Calculated properties

scalar-relativistic Hartree-Fock predicts that an isolated pair of neutral Fe and Os atoms (lowest electronic state found, relative to the separate atoms) (remark: not checked against measurements; lacks spin-orbit coupling, which matters here) has an interaction energy (1.6 Å apart) of 12.23 eV, an interaction energy (1.8 Å apart) of 5.649 eV and an interaction energy (2 Å apart) of 2.190 eV. B2GP-PLYP-D3(BJ)//ωB97X-D3(BJ) predicts that gaseous HfCl4(SMe2) (name: tetrachloro(dimethyl sulfide)hafnium) (remark: not checked against measurements) has a vertical ionization energy of 10.01 eV, an adiabatic ionization energy of 9.06 eV, a vertical electron affinity of 0.32 eV, an adiabatic electron affinity of 0.73 eV and an anion vertical detachment energy of 1.45 eV. PBE0-D3(BJ)//ωB97X-D3(BJ) gives the gas-phase dissociative ionization e⁻ + PtMe2 → PtMe + CH3⁺ + 2 e⁻ (remark: not checked against measurements; includes a large, rough spin-orbit shift) a thermochemical threshold energy at 0 K of 12.66 eV. PBE0-D3(BJ)/SMD//B3LYP-D4 predicts that the aqueous cleavage of the Ta-O bond of TaO(OH)2-OTaO(OH)2 (a cluster model of Ta2O5) by H2O2 (keeping its O-O bond) (3 further explicit waters, etchant at 1 mol/L, a path on which the metal first binds the new group) (remark: this method missed its lab check; in ωB97M-V/SMD it lies below a neighboring minimum, so is no barrier from that side; includes the metal's uptake of water; the metal may hold too few waters; forms with a further bridge, which can be much lower, were left out) has a Gibbs energy of the second transition state relative to the separated reactants (H transfer, 25 °C) of -46.2 kJ/mol. B2GP-PLYP-D3(BJ)//ωB97X-D3(BJ) predicts that gaseous RuMeF3⁺ (doublet, rearranged, cation of: trifluoro(methyl)ruthenium) (remark: a ground state's spin is unsure; lacks the spin-orbit correction) has an electronic energy of the quartet relative to the doublet of 0.00 eV. LAK + a wind-force scattering model gives the vacancy-mediated Pt self-diffusion jump in Pt2Si (I4/mmm) (jump vector (0, 0, -0.5) in fractional coordinates, jump length 2.98 Å) (remark: the same calculation in r2SCAN missed its lab check; the scattering model may not suit this case; the calculated sign isn't robust; its sign is often wrong in transition metals; the jump passes through an intermediate minimum) an electron-wind coefficient K, the wind's effective charge times the resistivity (negative if pushed along the electron flow) (current along the jump) of 18 μΩ cm. HSE06 (relaxed in HSE06) gives an interstitial N2 molecule in amorphous In-Ga-Zn oxide (In:Ga:Zn = 3:2:1) (site adjoining a void, optimized at q = 0 to molecular N2, one N with no M–N bond, the other with a 2.49 Å bond to In, εF at the CBM, chemical potential from N2 gas) (remark: a learned potential made the glass; not checked against measurements; without dispersion; one site in one model) a formation energy (charge 0) of 1.95 eV. optB88-vdW//r²SCAN+rVV10 gives MoF6 adsorbed on a-Ta2O5 (4.7 OH/nm²) (simulation cell cross-section 1.27 nm²) (remark: not checked against measurements; includes a surface proton's move; one patch of a glass that a learned potential made; the slab has a lower form) a molecular adsorption energy (negative if bound) of -1.48 eV. r²SCAN+rVV10 predicts that the etch step (*O)3Zr(OH) + HCl(g) → (*O)3ZrCl + H2O(g) (HCl replacing OH; Zr in place of the reacting Si atom) on α-cristobalite SiO2(101) with 4.9 single silanols per nm² (1.63 nm² cell) (remark: not checked against measurements; a lower adsorbed state, with the proton already passed, may exist) has an adsorption energy before reaction (negative if bound) of -0.47 eV. PBE0-D3(BJ) predicts that gaseous SiMe2Cl2 has a Si-C distance (centre to ligand) of 1.849 Å, a Si-Cl distance (centre to ligand) of 2.059 Å, an intrinsic atomic orbital charge on the central Si of 1.20 e and a Bader charge on the central Si of 2.88 e. r²SCAN+rVV10 predicts that a freestanding polar orthorhombic (Pmn2_1) HfO2 (110) slab with 5 cation layers (hkl in the 3.4 × 5.1 × 3.8 Å cell setting, NH-for-O substitution at 2 per 47 Å² on each face) (remark: not checked against measurements) has a surface stress along the cell's 7.23 Å edge (positive if tensile) of 3.84 N/m, a surface stress perpendicular to the cell's 7.23 Å edge (positive if tensile) of 3.49 N/m and a magnitude of the shear surface stress along the cell's 7.23 Å edge of 0.32 N/m. r²SCAN ΔSCF predicts that Bi on Si's site in Si2N2O (Cmc21) (charge +1, atom: O with 1 Si at 1.66 Å and 1 Bi at 1.99 Å, 2.0 Å from the defect) (remark: such values missed their lab check; less sure, as charge may have moved towards the hole) has a core-level O 1s binding-energy shift (relative to the perfect crystal) of 0.29 eV and a final-state (screening) part of the O 1s shift (relative to the perfect crystal) of -1.28 eV. DFT (r2SCAN) predicts that vacancy-assisted diffusion of substitutional C on O sites in OZn (path: the lowest for long-range travel, charge 0) (remark: a rival form or path lies close; not checked against measurements) has a lowest principal value of the saddle's elastic dipole less the ground state's orientation average (positive if it expands the crystal) of -5.0 eV, a middle principal value of the saddle's elastic dipole less the ground state's orientation average (positive if it expands the crystal) of 6.6 eV and a highest principal value of the saddle's elastic dipole less the ground state's orientation average (positive if it expands the crystal) of 10.8 eV. B3LYP-D4/C-PCM with no outer waters predicts that [CaF(OH)(H2O)6] in water (distorted square antiprismatic, singlet) has a O-H bond length of the most positive H of 0.970 Å, a zero-point energy of 410.8 kJ/mol and a coordination number of Ca of 8. rev-vdW-DF2 predicts that a single Sn-for-Rh substitution in the uppermost atomic plane of Rh(110) has a height of Sn above the clean surface's top atoms of 0.33 Å, a displacement of Sn from the lattice site of 0.33 Å, a distance from Sn to the nearest Rh of 2.73 Å, a Bader charge of Sn of 0.56 e and a largest displacement of a host atom of 0.04 Å. RPBE gives an adsorbed Mo monomer on Ru(0001) stretched biaxially by 1.5% (remark: the same calculation in r2SCAN+rVV10 missed its lab check on metal adatoms) an adsorption energy from the free atom (negative if bound) of -4.902 eV.